Computed values

Compound & Symmetry & Case & Theory & Remark & Result & measured \\
\hline
Cr$_{3}$Se$_{4}$ & R-3, rhombohedral & - & DFT-PBEsol & - & formation energy from the elements -0.49 eV atom⁻¹ & - \\
La$_{6}$BiSe$_{8}$ & Fm-3m, cubic & - & DFT (LDA) & - & formation energy from the elements -1.72 eV atom⁻¹ & - \\
M'-type lutetium tantalate & - & - & DFT-r2SCAN & - & calculated minimum direct band gap 4.896 eV & - \\
zinc-blende silicon carbide & - & - & DFT-r2SCAN & - & ε$_{∞}$ (isotropic average) 6.521; n$_{∞}$ (orientational average) 2.554; optical anisotropy Δn (n$_{e}$ − n$_{o}$) 0.000 & electronic permittivity 6.52 (3C), refractive index 2.64 (β (zincblende)); SiC (phase not stated): size of the birefringence 0.043 (visible) \\
W2Fe3Sb & P63/mmc & - & DFT-r2SCAN & doubtful & average volume per atom 14.2 A^3/atom & - \\
high-temperature V3O5 & C2/c & at 7.5 GPa & DFT-HSE06 & - & total magnetic moment per atom 0.62 Bohr magnetons per atom & - \\
calcium pyroniobate (Ca$_{2}$Nb$_{2}$O$_{7}$) & C2/m, monoclinic & under biaxial strain of -2% in the (001) plane & DFT-r2SCAN & - & average electron effective mass 2.99 m_e & - \\
TlAu2BiCl6 & R-3 & - & DFT-r2SCAN & - & formation energy from the elements -0.69 eV atom⁻¹ & - \\
Ti$_{7}$Mn$_{2}$ & C2/m, monoclinic & - & DFT-r2SCAN & - & length of lattice vector a 10.07 Å; unit-cell parameter b 3.040 Å; unit-cell edge length c 9.599 Å; density 5.315 g/cm³; mean nearest-neighbour distance 2.526 Å; interaxial angle β in the conventional cell 109.0 ° & - \\
GaSe2 & P1 & - & TASK & - & average electron effective mass 0.30 m_e & - \\
In$_{3}$B$_{3}$N$_{4}$P$_{2}$ & Amm2, orthorhombic & - & r2SCAN+D3(BJ) & - & electronic density of states near the Fermi level (within about 0.4 eV) 0.166 states/eV per atom & - \\
SrAuO$_{2}$ & C2/m, monoclinic & -1.5% axial strain in the [010] direction & r2SCAN0 & - & calculated band gap 3.88 eV & - \\
Hf$_{3}$FeRh$_{2}$ & P4/mmm, tetragonal & under biaxial strain of -1.2% in the (001) plane & MS-B86bl & - & calculated band gap 0.00 eV & - \\
C$_{26}$H$_{12}$S$_{8}$ & P-1, triclinic & - & vdW-DF-cx & doubtful: it includes the strain energy of another functional's geometry & formation energy from the elements 0.13 eV atom⁻¹ & - \\
Ni2TeSe6 & P-31m & - & TM & doubtful: it relaxed to a cell whose proportions differ from the given one's by over 8% & formation energy from the elements -0.14 eV atom⁻¹ & - \\
Y5Ti3N8 & R-3m & on the lattice of Y5Zr3N8 & r2SCAN+SOC & - & calculated band gap 0.00 eV & - \\